First-principles data

1. gaseous Ni(OH)(Me-amd)⁻, doublet, anion of: (N,N'-dimethylacetamidinato)(hydroxo)nickel: ωB97X-D3(BJ) zero-point energy correction 3.849 eV